| Formula | System | Functional | Remark | Result |
|---|---|---|---|---|
| gaseous VOBr | name: bromooxovanadium | binary-encounter-Bethe (BEB) theory on G0W0 levels//ωB97X-D3(BJ) | not checked against measurements | maximum of the total ionization cross section σ_ion(E) for electron collisions 9.67 Å²; position of the maximum in the electron ionisation cross-section 74 eV |
| gaseous BeH2 | name: beryllium dihydride | binary-encounter-Bethe (BEB) theory on Hartree-Fock orbitals with an ωB97M-V threshold | this method missed its lab check | maximum of the total ionization cross section σ_ion(E) for electron collisions 3.01 Å² |
| gaseous AlMe2(dmp) | name: (3-dimethylaminopropyl)dimethylaluminium | binary-encounter-Bethe (BEB) theory on Hartree-Fock orbitals with an ωB97M-V threshold | this method missed its lab check | maximum of the total ionization cross section σ_ion(E) for electron collisions 24.2 Å² |
| gaseous HfCl4(NHMe2) | name: tetrachloro(dimethylamine)hafnium | binary-encounter-Bethe (BEB) theory on G0W0 levels//ωB97X-D3(BJ) | not checked against measurements | maximum of the total ionization cross section σ_ion(E) for electron collisions 26.2 Å²; position of the maximum in the electron ionisation cross-section 70 eV |
| gaseous AlCl3(AsH3) | name: (arsine)trichloroaluminium | binary-encounter-Bethe (BEB) theory on G0W0 levels//ωB97X-D3(BJ) | this method missed its lab check | maximum of the total ionization cross section σ_ion(E) for electron collisions 18.1 Å² |
| gaseous SiMe(NMe2)2 | name: bis(dimethylamido)(methyl)silicon | binary-encounter-Bethe (BEB) theory on Hartree-Fock orbitals with an ωB97M-V threshold | this method missed its lab check | maximum of the total ionization cross section σ_ion(E) for electron collisions 21.7 Å² |
| gaseous SiH(NMe2)2 | name: bis(dimethylamido)hydridosilicon | binary-encounter-Bethe (BEB) theory on Hartree-Fock orbitals with an ωB97M-V threshold | this method missed its lab check | maximum of the total ionization cross section σ_ion(E) for electron collisions 19.0 Å² |
| gaseous BCl(NMe3) | name: chloro(trimethylamine)boron | binary-encounter-Bethe (BEB) theory on G0W0 levels//ωB97X-D3(BJ) | this method missed its lab check | maximum of the total ionization cross section σ_ion(E) for electron collisions 17.5 Å² |
| gaseous GaH3(NCMe) | name: (acetonitrile)trihydridogallium | binary-encounter-Bethe (BEB) theory on G0W0 levels//ωB97X-D3(BJ) | this method missed its lab check | maximum of the total ionization cross section σ_ion(E) for electron collisions 10.9 Å² |
| gaseous Te(CF3)Cl | name: chloro(trifluoromethyl)tellurium | binary-encounter-Bethe (BEB) theory on Hartree-Fock orbitals with an ωB97M-V threshold | this method missed its lab check | maximum of the total ionization cross section σ_ion(E) for electron collisions 11.2 Å² |
| gaseous LuBr2 | name: lutetium dibromide | binary-encounter-Bethe (BEB) theory on G0W0 levels//ωB97X-D3(BJ) | not checked against measurements | maximum of the total ionization cross section σ_ion(E) for electron collisions 13.4 Å²; position of the maximum in the electron ionisation cross-section 62 eV |
| gaseous SiH3(iPr-amd) | name: (N,N'-diisopropylacetamidinato)silane | binary-encounter-Bethe (BEB) theory on Hartree-Fock orbitals with an ωB97M-V threshold | this method missed its lab check | maximum of the total ionization cross section σ_ion(E) for electron collisions 28.0 Å² |
| gaseous InCl(NMe2) | name: chloro(dimethylamido)indium | binary-encounter-Bethe (BEB) theory on G0W0 levels//ωB97X-D3(BJ) | this method missed its lab check | maximum of the total ionization cross section σ_ion(E) for electron collisions 16.9 Å² |
| gaseous RuCpH | name: (cyclopentadienyl)hydridoruthenium | binary-encounter-Bethe (BEB) theory on G0W0 levels//ωB97X-D3(BJ) | not checked against measurements | maximum of the total ionization cross section σ_ion(E) for electron collisions 20.0 Å²; position of the maximum in the electron ionisation cross-section 70 eV |
| gaseous WOF4(AsH3) | name: (arsine)tetrafluorooxotungsten | binary-encounter-Bethe (BEB) theory on G0W0 levels//ωB97X-D3(BJ) | not checked against measurements | maximum of the total ionization cross section σ_ion(E) for electron collisions 14.7 Å²; position of the maximum in the electron ionisation cross-section 95 eV |
| gaseous SnH(NH2) | name: amidohydridotin | binary-encounter-Bethe (BEB) theory on Hartree-Fock orbitals with an ωB97M-V threshold | this method missed its lab check | maximum of the total ionization cross section σ_ion(E) for electron collisions 7.46 Å² |
| gaseous SeMePh | name: methyl(phenyl)selenium | binary-encounter-Bethe (BEB) theory on G0W0 levels//ωB97X-D3(BJ) | this method missed its lab check | maximum of the total ionization cross section σ_ion(E) for electron collisions 21.9 Å² |
| gaseous TiH(vinyl)3 | name: hydridotrivinyltitanium | binary-encounter-Bethe (BEB) theory on Hartree-Fock orbitals with an ωB97M-V threshold | not checked against measurements | maximum of the total ionization cross section σ_ion(E) for electron collisions 18.8 Å²; position of the maximum in the electron ionisation cross-section 72 eV |
| gaseous CF3C≡CH | name: 3,3,3-trifluoropropyne | binary-encounter-Bethe (BEB) theory on G0W0 levels//ωB97X-D3(BJ) | this method missed its lab check | maximum of the total ionization cross section σ_ion(E) for electron collisions 8.65 Å² |
| gaseous SnCl2(OH2) | name: aquadichlorotin | binary-encounter-Bethe (BEB) theory on Hartree-Fock orbitals with an ωB97M-V threshold | this method missed its lab check | maximum of the total ionization cross section σ_ion(E) for electron collisions 12.3 Å² |
| gaseous ZnMe(SiH3) | name: methyl(silyl)zinc | binary-encounter-Bethe (BEB) theory on Hartree-Fock orbitals with an ωB97M-V threshold | this method missed its lab check | maximum of the total ionization cross section σ_ion(E) for electron collisions 10.5 Å² |
| gaseous FCO | name: fluoroformyl radical | binary-encounter-Bethe (BEB) theory on G0W0 levels//ωB97X-D3(BJ) | this method missed its lab check | maximum of the total ionization cross section σ_ion(E) for electron collisions 4.08 Å² |
| gaseous SbF2 | name: antimony difluoride | binary-encounter-Bethe (BEB) theory on G0W0 levels//ωB97X-D3(BJ) | this method missed its lab check | maximum of the total ionization cross section σ_ion(E) for electron collisions 6.30 Å² |
| gaseous SiClBr3 | name: tribromochlorosilane | binary-encounter-Bethe (BEB) theory on G0W0 levels//ωB97X-D3(BJ) | this method missed its lab check | maximum of the total ionization cross section σ_ion(E) for electron collisions 18.4 Å² |
| gaseous TiCl3I | name: trichloroiodotitanium | binary-encounter-Bethe (BEB) theory on G0W0 levels//ωB97X-D3(BJ) | not checked against measurements | maximum of the total ionization cross section σ_ion(E) for electron collisions 18.6 Å²; position of the maximum in the electron ionisation cross-section 66 eV |
| gaseous CoCp(CO)(OH2) | name: aqua(carbonyl)(cyclopentadienyl)cobalt | binary-encounter-Bethe (BEB) theory on Hartree-Fock orbitals with an ωB97M-V threshold | not checked against measurements; its ionization threshold is unsure; a ground state's spin is unsure | maximum of the total ionization cross section σ_ion(E) for electron collisions 18.6 Å²; position of the maximum in the electron ionisation cross-section 83 eV |
| gaseous SiMe2(SMe) | name: (methanethiolato)dimethylsilicon | binary-encounter-Bethe (BEB) theory on Hartree-Fock orbitals with an ωB97M-V threshold | this method missed its lab check | maximum of the total ionization cross section σ_ion(E) for electron collisions 16.1 Å² |
| gaseous AlMe2(NH3) | name: amminedimethylaluminium | binary-encounter-Bethe (BEB) theory on G0W0 levels//ωB97X-D3(BJ) | this method missed its lab check | maximum of the total ionization cross section σ_ion(E) for electron collisions 14.3 Å² |
| gaseous SnH3(iPr) | name: trihydrido(isopropyl)tin | binary-encounter-Bethe (BEB) theory on G0W0 levels//ωB97X-D3(BJ) | this method missed its lab check | maximum of the total ionization cross section σ_ion(E) for electron collisions 14.4 Å² |
| gaseous GeH2(iBu) | name: dihydrido(isobutyl)germanium | binary-encounter-Bethe (BEB) theory on Hartree-Fock orbitals with an ωB97M-V threshold | this method missed its lab check | maximum of the total ionization cross section σ_ion(E) for electron collisions 15.0 Å² |
| gaseous BaH | name: barium monohydride | binary-encounter-Bethe (BEB) theory on G0W0 levels//ωB97X-D3(BJ) | this method missed its lab check; too low, as an outer core shell is left out | maximum of the total ionization cross section σ_ion(E) for electron collisions 9.18 Å² |
| gaseous BMe2(NMe2) | name: (dimethylamino)dimethylborane | binary-encounter-Bethe (BEB) theory on G0W0 levels//ωB97X-D3(BJ) | this method missed its lab check | maximum of the total ionization cross section σ_ion(E) for electron collisions 17.0 Å² |